Calculated properties

When MnCu<sub>2</sub>Zn (space group Fm-3m) is calculated with DFT-r2SCAN, the shear modulus is 40 GPa and the Young's modulus is 108 GPa.

When Cu2ZnO2 (space group I-42d) is calculated with DFT-r2SCAN, the net moment is 0.0 μB per atom.

When Sr<sub>3</sub>Cu<sub>2</sub>O<sub>7</sub> (space group I4/mmm) is calculated with DFT-r2SCAN, the net moment is 0.0 μB per atom.

In the lab, AgHgSI (high-temperature orthorhombic) shows a density of 6.67 g/cm³ (directly measured density). When AgHgSI (space group Pmc21) is calculated with DFT-r2SCAN, the density is 6.43 g/cm³, the energy above competing phases is -6 meV/atom and the cohesive energy is 2.18 eV/atom.

We ran r2SCAN+U on CuTiF6 (space group P21/c) and found that its volume is 13 Å³ per atom.

When AcCl<sub>2</sub>F (space group P6<sub>3</sub>/mmc) is calculated with rev-vdW-DF2, the volume is 26 Å³ per atom.

We ran DFT-r2SCAN on CaReN<sub>3</sub> (space group R3c) and found that its volume is 12 Å³ per atom.

We ran DFT-r2SCAN on Sr3Fe3O8 (space group Pmmm) and found that its density is 5.41 g/cm³, its energy above competing phases is 40 meV/atom, its cohesive energy is 5.33 eV/atom and its states at Fermi level is 0.06 per eV per atom.